[hybrid DFT (HSE06)] Zr2Ti2PbGa (I4mm): enthalpy of formation = -0.4 eV/atom